First-principles data

| Formula | Symmetry | Case | Method | Result |
|---|---|---|---|---|
| ordered Nb₀.₅Ta₀.₅Si₂ | F222 | - | PBE | ΔE_f -0.49 eV per atom |
| Zn₃Mg₃SSe₅ | Cm | 2/2 SL | r2SCAN | mean nearest-neighbour (NN) distance of zinc for a coordination number of 4 2.462 Å; mean nearest-neighbour (NN) distance of magnesium for a coordination number of 4 2.524 Å |
| NiBr₂ (nickelous bromide) | - | 2D form | SevenNet-l3i5+D3(BJ) (machine-learned potential) | ΔE_f -0.50 eV per atom |
| WTe2 | - | sheet, two layers, turned 180°, Te over a hollow | r²SCAN+rVV10 | calculated bandgap 1.15 eV |
| WSeTe | - | 2D form, 180°-twisted bilayer, Te-on-W stacking | LDA | calculated minimum vertical band gap 0.971 eV |
| Pb₂CSn | P3m1 | - | r2SCAN | electronic DOS in a window of about ±0.4 eV centered on the Fermi energy 0.471 states/eV per atom |
| ordered SnPbS₀.₅Se₁.₅ | Pm | 2/2 SL | r2SCAN | CBM effective mass 0.24 m_0 |
| Cs2CdPbCl6 | Fm-3m | - | PET-OMAD-S (machine-learned potential) | ΔE_f -1.54 eV per atom |